{"compound": "α-GaN", "system": "Fe(Ga)–Ca(Ga) complex, charge -1, spin 5/2, about Cs symmetry, nucleus: Ga with 4 N at 1.90 to 1.96 Å, 3.21 Å from the atom with the most spin, mean of 2 alike", "method": "r²SCAN on HSE06 geometries", "⁶⁹Ga quadrupole coupling constant [MHz]": -9.45, "integrated spin magnetization in the atom's Voronoi volume [electrons]": 0.017}
{"compound": "monoclinic Ga2O3", "system": "Li(Ga)–Hf(Ga) complex, charge +1, spin 1, on the Ga site with 4 O at a mean 1.84 Å and the Ga site with 6 O at a mean 2.00 Å, about C1 symmetry, nucleus: Ga with 4 O at 1.82 to 1.89 Å, 3.55 Å from the atom with the most spin", "method": "DD-PBE0 on HSE06 geometries", "remark": "the sign means little, as η is near 1", "⁶⁹Ga quadrupole coupling constant [MHz]": -23.5}